First-principles data

formula, symmetry, system, theory, remark, surface formation energy [J/m²], measured
YZnAsO (100), P4/nmm, film thickness 7.9 Å, SevenNet-l3i5 (machine-learned potential), -, 0.8, -
In3P2As, I-4m2, "(100) surface, 8.5 Å film", GGA-PBE, -, 0.5, -
rock salt tin monophosphide (001), Fm-3m, film thickness 16.8 Å, SevenNet-0 (machine-learned potential), -, 0.3, -
Pb3Sn2S4Se, R3m, "(11-20) surface, 8.5 Å film", GGA-PBE, -, 0.2, -
Li2MgCd, Fm-3m, "(110) surface, 11.8 Å film", PW91, doubtful: it includes the strain energy of another functional's geometry, 0.6, -
SnGeSeTe (010), Cm, film thickness 8.4 Å, GGA-PBE, doubtful: it includes the strain energy of another functional's geometry, 0.1, -
theta-aluminium oxide (100), -, film thickness 5.8 Å, DFT-LDA, doubtful: it includes the strain energy of another functional's geometry, 1.2, Al2O3 (phase not stated): mean surface energy 0.905 J/m² (polycrystal)
LuScP2 (110), P4/mmm, film thickness 8.2 Å, GGA-PBEsol, doubtful: it includes the strain energy of another functional's geometry, 0.9, -
WGeSi, Cm, "(010) surface, 9.2 Å film", PET-OMat-S (machine-learned potential), -, 1.7, -
Cd2SSe (11-20), R3m, film thickness 6.3 Å, rev-vdW-DF2, doubtful: it includes the strain energy of another functional's geometry, 0.5, -
GeSiO4 (001), P21, film thickness 7.1 Å, MACE-MPA-0 (machine-learned potential), -, 1.4, -
orthorhombic indium(II) sulfide (010), -, film thickness 10.7 Å, GGA-PBEsol, -, 0.8, -